Calculated properties

According to PBE, A-type lutetium(III) oxide (remark: doubtful) has a static k value of 20.9. In the lab, Lu2O3 (Ia-3) shows a static permittivity of 12.9 (293 K, at 0.5 to 1.5 MHz).

According to PBE, ordered Ge0.5Si0.5O2 in Cmmm, no. 65 (uniaxial strain ∥ [100]: +2%) has a static k value of 14.5.

According to PBEsol, rock-salt potassium chloride in Fm-3m, no. 225 has a static k value of 5.2. When it is measured, the static permittivity is 4.86 (NaCl structure, 300 K, 500 Hz to 20 MHz).

At the PBE level, Ge2 N8 Si3 Sn1 in Pm, no. 6 (uniaxial ε_[001] = +2%, ε⊥ = 0) shows a static k value of 10.2.